Simulation summary

AlRhWNb in P4mm
functional: LAK
density of states within about 0.2 eV of the Fermi level: 0.728 states/eV per atom
mean Fermi velocity: 3.222 10⁵ m/s

MoSnS2Se2 in P-6m2
functional: DFT-PBEsol
remark: doubtful: it includes the strain energy of another functional's geometry
formation energy: -0.40 eV per atom

Ga2B2As3Sb in R3m
functional: MACE-MPA-0 (machine-learned potential)
bulk modulus: 76 GPa

GaAl4Sb5 in I-4m2
functional: DFT-HSE06
calculated band gap: 1.51 eV
experimental value: Al0.8Ga0.2Sb (alloy, F-43m): band gap 1.49 eV (300 K, cast ingot, p-type 8.6e17 to 2.8e18 cm-3, optical)

NaMgVO4 in Cmcm
functional: SCAN
calculated band gap: 3.98 eV

NbOCl2Br in C2/m
functional: HSE06+D3(BJ)
remark: without LO-TO splitting
highest zone-center phonon frequency: 422 cm⁻¹

HfSiC2 in Pmn2_1
functional: PET-OMAD-S (machine-learned potential)
formation energy: -0.25 eV per atom

SrMg2 in Fd-3m
functional: DFT-HSE06
remark: without LO-TO splitting
highest zone-center phonon frequency: 235 cm⁻¹